{"formula": "In₂AgTi₂Zr", "sg": "I4/mmm", "xc": "PET-OMat-S (machine-learned potential)", "ΔEf [eV atom⁻¹]": -0.13}
{"formula": "CdZr₃C", "sg": "Pm-3m", "xc": "PET-MAD-S 1.6 (machine-learned potential)", "ΔEf [eV atom⁻¹]": -0.53}
{"formula": "Ga₅P₄Sb", "sg": "R3m", "xc": "SCAN", "remark": "doubtful: it includes the strain energy of another functional's geometry", "ΔEf [eV atom⁻¹]": -0.34}
{"formula": "Al₈HfZr₃", "sg": "P3m1", "xc": "BEEF-vdW", "ΔEf [eV atom⁻¹]": -0.53}
{"formula": "In₂SrO₄", "sg": "Ama2", "xc": "HSE06 hybrid DFT", "remark": "doubtful: it includes the strain energy of another functional's geometry", "ΔEf [eV atom⁻¹]": -1.87}
{"formula": "Sc₃Sb₂Se", "sg": "P-3m1", "xc": "r2SCAN meta-GGA", "ΔEf [eV atom⁻¹]": -1.36}
{"formula": "Ca₃PIBr₂", "sg": "P4/mmm", "xc": "GGA-PBEsol", "ΔEf [eV atom⁻¹]": -1.77}
{"formula": "Ag3TiF7", "sg": "Cm", "xc": "GGA-PBEsol", "ΔEf [eV atom⁻¹]": -2.02}
{"formula": "PtBa₃O₄", "sg": "I4/mmm", "xc": "HSE06 hybrid DFT", "ΔEf [eV atom⁻¹]": -2.12}
{"formula": "TlAl₂Ir₃Mn₃Ta₃", "sg": "Imm2", "xc": "TM", "remark": "doubtful: it includes the strain energy of another functional's geometry", "ΔEf [eV atom⁻¹]": -0.36}
{"formula": "Ir₂FeCr", "sg": "I-4m2", "xc": "PET-OMat-S (machine-learned potential)", "ΔEf [eV atom⁻¹]": -0.14}
{"formula": "Cd₅SSe₄", "sg": "I-4", "xc": "SCAN", "remark": "doubtful: it includes the strain energy of another functional's geometry", "ΔEf [eV atom⁻¹]": -0.72}
{"formula": "AlYGe", "sg": "P-62m", "xc": "GGA-PBEsol", "ΔEf [eV atom⁻¹]": -0.65}
{"formula": "AlGa₃N₃P", "sg": "P3m1", "xc": "GGA-PBEsol", "ΔEf [eV atom⁻¹]": -0.44}
{"formula": "Al₂Ga₂BP₅", "sg": "R3m", "xc": "PET-OMAD-S (machine-learned potential)", "ΔEf [eV atom⁻¹]": -0.32}
{"formula": "In₂Mg₆N", "sg": "P4/mmm", "xc": "MACE-MPA-0 (machine-learned potential)", "ΔEf [eV atom⁻¹]": -0.25}
{"formula": "HgZn4Se2Te3", "sg": "R3m", "xc": "DFT-LDA", "remark": "doubtful: it includes the strain energy of another functional's geometry", "ΔEf [eV atom⁻¹]": -0.36}
{"formula": "SnLuLa₂N", "sg": "P4/mmm", "xc": "GGA-PBEsol", "ΔEf [eV atom⁻¹]": -1.04}
{"formula": "In₂Ga₂N₃As", "sg": "Cm", "xc": "TPSS", "remark": "doubtful: it includes the strain energy of another functional's geometry", "ΔEf [eV atom⁻¹]": 0.11}
{"formula": "Sr₂PN", "sg": "Cm", "xc": "PET-OMAD-S (machine-learned potential)", "ΔEf [eV atom⁻¹]": -0.67}
{"formula": "ZrRhPdPt", "sg": "Pmmm", "xc": "DFT-LDA", "remark": "doubtful: it includes the strain energy of another functional's geometry", "ΔEf [eV atom⁻¹]": -0.89}
{"formula": "AlInMgSeS₃", "sg": "P1", "xc": "PET-OMAD-S (machine-learned potential)", "ΔEf [eV atom⁻¹]": -0.96}
{"formula": "Nb3W2", "sg": "R-3m", "xc": "HSE06 hybrid DFT", "ΔEf [eV atom⁻¹]": -0.05}
{"formula": "ReSrF₆", "sg": "R-3", "xc": "SevenNet-0+D3(BJ) (machine-learned potential)", "remark": "doubtful: it relaxed to a cell whose proportions differ from the given one's by over 8%", "ΔEf [eV atom⁻¹]": -2.70}
{"formula": "Zn₂CdMgTe₄", "sg": "P-42m", "xc": "GGA-PBEsol", "ΔEf [eV atom⁻¹]": -0.49}
{"formula": "Ta3W2Mo", "sg": "Cmm2", "xc": "HSE06 hybrid DFT", "ΔEf [eV atom⁻¹]": -0.07}
{"formula": "Al₄NP₃", "sg": "Amm2", "xc": "WC", "ΔEf [eV atom⁻¹]": -0.61}
{"formula": "Al₂Mo₃Nb₃", "sg": "R32", "xc": "GGA-PBEsol", "ΔEf [eV atom⁻¹]": -0.23}
{"formula": "Fe₃Ru₃Ti₂HfGe₃", "sg": "Imm2", "xc": "r2SCAN meta-GGA", "ΔEf [eV atom⁻¹]": -0.45}
{"formula": "Al₄HfSc", "sg": "F-43m", "xc": "vdW-DF-cx", "ΔEf [eV atom⁻¹]": -0.47}
{"formula": "GaAlMg₂Li₂O₆", "sg": "C2", "xc": "optB86b-vdW", "remark": "doubtful: it includes the strain energy of another functional's geometry", "ΔEf [eV atom⁻¹]": -2.67}
{"formula": "WVSe₂Te₂", "sg": "P3m1", "xc": "r2SCAN meta-GGA", "remark": "doubtful: it includes the strain energy of another functional's geometry", "ΔEf [eV atom⁻¹]": -0.46}